Task: estimate the HSE06 result for the (100) facet of Fe₇Ni₃ (space group C2/m) (film 18.8 angstroms in thickness).
Answer: work function φ 4.22 eV

Task: estimate the PBEsol result for a slab cut parallel to the (101̄1) plane of Au₃SnBi₃ (thickness ≈ 14 Å, indices referred to the ordered cell, Sb substituted for the outermost Bi).
Answer: work function φ 4.42 eV

Q: What does r2SCAN+rVV10 give for the (001) surface of Mg2PdAu8 (space group C2/m) (12.4 Å film)?
A: The work function φ is 4.82 eV.

Task: estimate the HSE03 result for a slab cut parallel to the (010) plane of FePd₅ (~11 Å thick, outermost Pd replaced by Cu).
Answer: work function φ 4.12 eV

Q: What does LDA give for the (110) surface of TaPt (space group P4/nmm) (9.4 Å film)?
A: The work function φ is 4.65 eV.

Task: estimate the SOGGA result for the (110) facet of Ru₂CuAl₃ (space group P4/mmm) (film 8.6 angstroms in thickness).
Answer: work function φ 4.77 eV

Task: estimate the r2SCAN+rVV10 result for Fe substituting for Ta in a sheet of HfTaS3Se (1 in 6) (remark: doubtful).
Answer: work function φ 5.29 eV

Q: What does r2SCAN+D3(BJ)-ATM give for the (10-10) surface of Y3CuAl5 (space group P-62m) (12.0 Å film)?
A: The work function φ is 3.37 eV.

Task: estimate the PBEsol result for the (11-20) surface of Ni2Au3CuSn6 (space group P-31m) (3.6 Å film).
Answer: work function φ 4.55 eV

Task: estimate the PBEsol result for the (100) facet of Ir₅Rh₄ (space group I4/mmm) (film 16.1 angstroms in thickness).
Answer: work function φ 4.84 eV

Task: estimate the HISS result for the (110) surface of Fr2NbBr6 (space group Fm-3m) (7.6 Å film).
Answer: work function φ 4.73 eV

Task: estimate the r2SCAN+rVV10 result for the (101̄0) facet of V₅Cr (space group P6₃/mmc) (film 8.5 angstroms in thickness).
Answer: work function φ 4.40 eV